Calculations on Ag2SrGeS4 (Pmn2_1, #31) with r2SCAN meta-GGA yield an enthalpy of formation of -0.8 eV atom⁻¹.
With r2SCAN meta-GGA, we obtain for Cs2PtO2 (Immm) (no spin) an enthalpy of formation of -1.1 eV atom⁻¹.
Calculations on Ca2Fe2VO8 (P1, #1) with r2SCAN meta-GGA yield an enthalpy of formation of -2.4 eV atom⁻¹.
Calculations on CuMnFeSe3 (C222, #21) with r2SCAN meta-GGA yield an enthalpy of formation of -0.5 eV atom⁻¹.
Calculations on FeMoF6 (R-3, #148) with r2SCAN+U yield an enthalpy of formation of -2.7 eV atom⁻¹.
Calculations on Hf2Pd2In (P4/mbm) with DFT (PBE) yield an enthalpy of formation of -0.6 eV atom⁻¹.
Calculations on Na2AgI4 (C2/m, #12) with r2SCAN meta-GGA yield an enthalpy of formation of -0.9 eV atom⁻¹.
Calculations on antifluorite sodium polonide with r2SCAN+rVV10 yield an enthalpy of formation of -0.9 eV atom⁻¹.
Calculations on KTcAuH9 (Imm2, #44) with r2SCAN meta-GGA yield an enthalpy of formation of -0.1 eV atom⁻¹.
Calculations on KCo2F7 (P21/c) with r2SCAN meta-GGA yield an enthalpy of formation of -2.3 eV atom⁻¹.
With DFT (PBE), we obtain for spinel magnesium indate an enthalpy of formation of -1.9 eV atom⁻¹.
With HSEsol, we obtain for NaAlTe2 (I4/mcm, #140) an enthalpy of formation of -0.8 eV atom⁻¹.
With r2SCAN meta-GGA, we obtain for AlRuO4 (P2_1/c, #14) an enthalpy of formation of -2.0 eV atom⁻¹.
With r2SCAN+U+rVV10, we obtain for Zn2FeOCl5 (Pmm2, #25) an enthalpy of formation of -1.4 eV atom⁻¹.
With r2SCAN meta-GGA, we obtain for MnCuAl2 (I4/mmm, #139) an enthalpy of formation of -0.2 eV atom⁻¹.
With r2SCAN meta-GGA, we obtain for Tc2GaC (P6_3/mmc, #194) an enthalpy of formation of 0.0 eV atom⁻¹.